Calculated properties

Sn(NH2)3 + H⁺ + 2e⁻ channel in the electron ionization of gas-phase SnH(NH2)3 | PBE0-D3(BJ)//ωB97X-D3(BJ) (remark: not checked against measurements) | thermochemical onset at 0 K: 16.45 eV
gas-phase DEA reaction SiF3Cl + e⁻ → SiF3⁻ + Cl | ωB97M-V//ωB97X-D3(BJ) (remark: not checked against measurements) | thermochemical onset at 0 K: 2.56 eV
the gas-phase dissociative ionization e⁻ + Ru(OMe) → Ru⁺ + OCH3 + 2 e⁻ | B2GP-PLYP-D3(BJ)//ωB97X-D3(BJ) (remark: not checked against measurements; an atom's spin-orbit lowering may be too small) | thermochemical onset at 0 K: 9.94 eV
gas-phase dissociative ionization e⁻ + SiMe(NEt2) → Si(NEt2)⁺ + CH3 + 2 e⁻ | r2SCAN-D4//ωB97X-D3(BJ) (remark: not checked against measurements) | thermochemical onset at 0 K: 9.00 eV
electron-induced heterolysis SiH3SiH → SiH⁺ + SiH3⁻ in the gas phase | CCSD(T)//ωB97X-D3(BJ) (remark: not checked against measurements) | thermochemical onset at 0 K: 9.16 eV
gas-phase dissociative electron attachment e⁻ + tBuCOOH → CH3C(CH2)(CH3)C(O)OH + H⁻, parent molecule: pivalic acid | CCSD(T)//ωB97X-D3(BJ) (remark: not checked against measurements) | thermochemical onset at 0 K: 3.62 eV
gas-phase dissociative ionization e⁻ + Sn(iPr)(NMe2) → Sn(iPr)⁺ + NMe2 + 2 e⁻ | r2SCAN-D4//ωB97X-D3(BJ) (remark: not checked against measurements) | thermochemical onset at 0 K: 9.20 eV
the gas-phase dissociative ionization e⁻ + AlH3(thf) → AlH3⁺ + THF + 2 e⁻, thf: tetrahydrofuran | B2GP-PLYP-D3(BJ)//ωB97X-D3(BJ) (remark: not checked against measurements) | thermochemical onset at 0 K: 11.39 eV